compound	space group	system	method	remark	result
tin monophosphide	I4mm	(110) surface orientation, in-plane transport direction orthogonal to [1-11], no grain boundaries, purely diffuse surface scattering	r2SCAN + a Boltzmann size-effect model	not checked against measurements; its bulk resistivity comes from a calculation that missed its lab check	resistivity of a 5 nm wide square wire at 295 K 107 uOhm cm; resistivity of a 10 nm wide square wire at 295 K 66.7 uOhm cm; resistivity of a 20 nm wide square wire at 295 K 46.0 uOhm cm
amorphous InGaZnO_x (In/Ga/Zn molar ratio 5/1/3)	-	O atom (bonded to 2 In and 2 Zn; 2.83 Å from the defect) at an O vacancy (charge 0; the missing O was bonded to 3 In and 1 Ga; nearest metals In at 2.0 Å, In at 2.1 Å, In at 2.3 Å, Ga at 2.6 Å and In at 3.5 Å)	r²SCAN	not checked against measurements; a learned potential made the glass; it may ionize in a larger cell; with the core hole its sign may differ	O 1s binding energy shift without final-state effects, relative to the O average in the defect-free film 0.06 eV; initial-state O 1s core-level shift (CLS) from the same atom's binding energy in the pristine structure 0.05 eV
unmodified cobalt (0001)	-	ordered monolayer of the carboxylic acid C9H18O2 (R-COOH → RCOO* + ½ H2, R = octyl), grafting density 4.76 molecules/nm², 1 per simulation cell	r2SCAN+rVV10 on rev-vdW-DF2 geometries	not checked against measurements	ΔE_rxn per molecule (vs uncoated surface + gas, negative if favourable) -1.71 eV; bare-surface work function Φ0 5.11 eV
Si-F bond cleavage in Si(SiH3)3-F (cluster model of halogen-etched Si) by aqueous OH⁻	-	6 added explicit waters, c(etchant) = 1 mol/L, along the associative path	ωB97M-V/C-PCM//B3LYP-D4	this method missed its lab check	Gibbs free energy of the reactant complex relative to the separated reactants at 25 °C 20.9 kJ/mol; Gibbs free energy change for forming the intermediate adduct from the separated reactants at 25 °C -14.2 kJ/mol; G_rel(TS2) at 25 °C (Si–F bond rupture, isolated reactants = 0) -11.1 kJ/mol; Gibbs free energy of the product complex relative to the separated reactants at 25 °C -28.6 kJ/mol
4H-carborundum	-	Ta_{C}, site 2a, first coordination shell 4 × Si, average site–Si distance 1.89 Å	r²SCAN	-	Bader charge of the Ta atom in charge state +2 0.80 e; Bader charge of the Ta atom in charge state +1 -0.06 e; Bader charge of the Ta atom in charge state -1 0.49 e
Fe_S in free-standing monolayer 2H-WS2	-	-	HSE06	such sites, shapes and spins missed their lab check	dNN(Fe–W), q = -1 2.61 Å; Bader charge on Fe (q = -1) 0.47 e
gas-phase dissociation HfH(NMe2)2 → Hf(NMe2)2 + H	-	-	r2SCAN-D4//ωB97X-D3(BJ)	not checked against measurements	bond dissociation energy D_0 3.33 eV
Ni + Se system (two neutral atoms in free space)	-	pair energy minus the sum of the isolated-atom energies, lowest state found	scalar-relativistic r2SCAN	not checked against measurements	interaction energy at a separation of 1.2 Å 34.22 eV; interaction energy at a separation of 1.3 Å 19.65 eV; interaction energy at a separation of 1.4 Å 10.48 eV; interaction energy at a separation of 1.5 Å 4.673 eV; interaction energy at a separation of 1.6 Å 1.022 eV; interaction energy at a separation of 1.8 Å -2.517 eV